DFT results

Q: What does DFT-HSE06 give for a chromium substitutional on gold (Cr_Au) in L10 AuCu (space group P4/mmm) (sublattice concentration 1/16)?
A: The density of states N(E) averaged over approximately E_F ± 0.4 eV is 0.222 states/eV per atom, the spin polarization near the Fermi level is -4.32 % and the maximum local spin moment is 3.926 μ_B.